1. intermetallic Hf2Mn3Ga (R-3m), Zr-for-Hf substitution, substitution level 1/8: HSE12s electronic density of states near the Fermi level (within about 0.4 eV) 0.523 states/eV per atom
2. CaMgSn6 (P4/mmm), neutral Ca vacancy, 32-atom cell: LDA electronic density of states near the Fermi level (within about 0.4 eV) 0.467 states/eV per atom
3. Ir, Mo substitutional, substitution level 1/27: PBEsol electronic density of states near the Fermi level (within about 0.4 eV) 0.809 states/eV per atom
4. HfTiBi (Pnma): r²SCAN+SOC electronic density of states near the Fermi level (within about 0.4 eV) 0.733 states/eV per atom